{"compound": "Fr2TlFeF6", "space_group": "Fm-3m", "method": "r2SCAN+U", "computed E_g [eV]": 3.13}
{"compound": "Hg3GeTe2F6", "space_group": "C2/m", "method": "HSE06", "computed E_g [eV]": 3.12}
{"compound": "C8H6O4S2W", "space_group": "P-1", "method": "HSE06", "computed E_g [eV]": 2.53}
{"compound": "SnSc4Te3", "space_group": "I4/mmm", "method": "HSE06", "computed E_g [eV]": 0.00}
{"compound": "ScAgTe3", "space_group": "P2_1/m", "method": "HSE06", "computed E_g [eV]": 0.15}
{"compound": "AcCa2TlTe4", "space_group": "P2/m", "method": "r2SCAN+rVV10", "computed E_g [eV]": 0.82}
{"compound": "CoRbCl3", "space_group": "P6_3/mmc", "method": "HSE06", "computed E_g [eV]": 4.30}
{"compound": "CaSr3I8", "space_group": "R-3m", "method": "r2SCAN+rVV10", "computed E_g [eV]": 3.91}
{"compound": "Al2MgCa4Si3O14", "space_group": "P1", "method": "GW (G0W0@r2SCAN)", "computed E_g [eV]": 7.37}
{"compound": "Li2TlCO7P", "space_group": "P2_1/m", "method": "HSE06", "computed E_g [eV]": 3.32}
{"compound": "VAgBaTe3", "space_group": "P2_1/m", "method": "HSE06", "computed E_g [eV]": 0.53}
{"compound": "Mg2BaP2", "space_group": "P-3m1", "method": "HSE06", "computed E_g [eV]": 1.79}